First-principles data

With r2SCAN-D4/SMD//B3LYP-D4, we obtain for Si–Ge bond cleavage in SiH2(GeH3)-GeH3 (a cluster model of SiGe) by aqueous F⁻ in the presence of NH4⁺ (3 further explicit waters, etchant at 1 mol/L, its parts already together, associative path) (remark: this method missed its lab check) a relative Gibbs energy of the post-reaction complex (25 °C, separated reactants as zero) of -2.6 kJ mol⁻¹.
With r2SCAN+rVV10, we obtain for wurtzite Al0.75Sc0.25N with Mg on 4.17% of the cation sites and Zr on 4.17% of the cation sites (stress-free, one quasi-random Al32Sc12Zr2Mg2N48 cell, uniform polarization reversal through the layered hexagonal structure) (remark: not checked against measurements) a polarisation switching barrier of 89.3 meV per formula unit, a ΔE(reversed − initial), same dopant site occupancy of 11.9 meV per formula unit and a spontaneous polarization Ps (half the switched charge along c) of 111.3 μC/cm².
With rev-vdW-DF2, we obtain for the band of the Si-N stretch of NH2 bonded to Si (mixed with the motion of the slab's own bonds; one mode per cell) at the reacting site after the step N-H* + SiMe3(NMe2) → N-SiMe3* + HNMe2 on β-Si3N4(10-10) surface terminated with 4.5 NH2 and 4.5 NH per nm² (1.3 nm² cell) (remark: the product may have lower forms) a bond length averaged over the stretching bonds of 1.739 angstrom.
Calculations on the reaction Ru(CH2CHCHCH2)(PhEt)* → Ru(CH2CHCHCH2)* + PhEt* on Ru(10-15) precovered with 5.9 O per nm² (1.69 nm² cell, PhEt: ethylbenzene) with rev-vdW-DF2 (remark: this method missed its lab check on clean surfaces' barriers; the layer rearranges into a higher form than its reference, and a lower one may exist; the search may have missed a lower arrangement of the layer; a lower path, on which other bonds change too, may exist; the clean surface's value is doubtful; only an estimate, as no saddle converged) yield a transition-state energy relative to that on the clean surface, both referenced to the gas phase of 1.98 eV.
Calculations on Ni on Al's site in ScAl [Pm-3m] (rich limits set by the pure elements or spontaneous vacancies, ignoring other compounds) with PBEsol on r2SCAN geometries (remark: not checked against measurements) yield a dissolution energy of Ni from bulk Ni (Sc-rich) of -0.62 eV and a dissolution energy of Ni from bulk Ni (Al-rich) of 0.31 eV.
With PBEsol on r2SCAN geometries, we obtain for an Co atom inserted into amorphous TeO2 (charge 0, mean over cells) (remark: not checked against measurements; a learned potential made the glass; charge or spin leaves the guest in some cells) an energy barrier to migrate 10 Å from the most stable site of 2.05 eV.
With r2SCAN, we obtain for a perfect crystal of L12 Al3Sc (pulled normal to (210) at 0 K with the lateral lattice held and no shear, in its smallest cell, which allows no slip, tension positive) a normal stress under 18% tensile strain of 15.7 GPa, a normal stress under 21% tensile strain of 16.3 GPa, a normal stress under 24% tensile strain of 16.8 GPa, a normal stress under 27% tensile strain of 17.0 GPa, a normal stress under 30% tensile strain of 17.1 GPa and a normal stress under 31.5% tensile strain of 17.1 GPa.
With rev-vdW-DF2, we obtain for Si2Cl6* → SiCl2SiCl3* + Cl* on Ni/Si-terminated NiSi(111) with 1.9 Me-amd per nm² (1.54 nm² cell, Me-amd: N,N'-dimethylacetamidinate) (remark: this method missed its lab check on clean surfaces' barriers; the search may have missed a lower arrangement of the layer) a transition-state energy relative to the adsorbed reactant of 0.52 eV and an apparent activation energy relative to the gas-phase reactant of -0.16 eV.